Simulation summary

Ti4GaC2Se [No. 187] by AM05 => theoretical band gap 0.00 eV
CuPt3Cd8 [No. 221] by PBEsol => longitudinal wave velocity of the polycrystalline aggregate 3.181 km s⁻¹, vt (polycrystal) 1.090 km s⁻¹, Debye temperature from elastic wave velocities 134.3 K